Formula & Symmetry & Method & Bulk modulus [GPa] \\
\hline
tetragonal La$_2$Y$_6$Ag$_3$Au & I4mm & PBEsol & 52 \\
monoclinic Zr$_4$NiS$_8$ & C2/m & PBEsol & 68 \\